First-principles data

Calculations on monoclinic AuInGa2O6 (No. 8) with DFT-r2SCAN yield a largest atomic magnetic moment of 0.83 μB, a saturation magnetisation μ_0M_s of 0.00 T and an energetic preference for ferromagnetism over the lowest-lying alternative ordering of -25 meV per magnetic atom.
Calculations on Ca3CdSe4 (Pm-3m) with r2SCAN+rVV10 yield a K_0 of 57 GPa.
With DFT-r2SCAN, we obtain for orthorhombic Ti2MoCr (No. 65) a magnetic moment per atom of 0.00 μB/atom.
Calculations on orthorhombic AlTiTaN4 (No. 24) with DFT-r2SCAN yield a formation energy of -1.44 eV/atom.